First-principles data

tetragonal CdSc₂S₄ (I-42d, No. 122) by PET-OMAD-S (machine-learned potential) (remark: without LO-TO splitting) → highest Γ-point phonon frequency 336 cm-1
orthorhombic Sn₃GeO₈ (Cmmm, No. 65), -3% strain along [001], no Poisson relaxation by GGA-PBE → direction-averaged hole mass m_h (harmonic mean) 1.485 m₀, elastic strain energy 14.86 meV/atom, axial stress under uniaxial loading (tensile positive) -13.46 GPa
monoclinic AlInSc₂N₄ (C2/m, No. 12), +2.4% strain along [100], no Poisson relaxation by GGA-PBEsol → elastic strain energy 7.600 meV/atom, axial stress under uniaxial loading (tensile positive) 9.136 GPa
orthorhombic HgCd₂MgSe₄ (Pmm2, No. 25) by MACE-MPA-0 (machine-learned potential) → Hill shear modulus 13.90 GPa, E_Hill 37.35 GPa, Hill-averaged Poisson ratio 0.343, polycrystalline longitudinal sound velocity 3.297 km/s, transverse elastic wave velocity in the polycrystal 1.611 km/s, Debye temperature derived from elastic moduli 174.0 K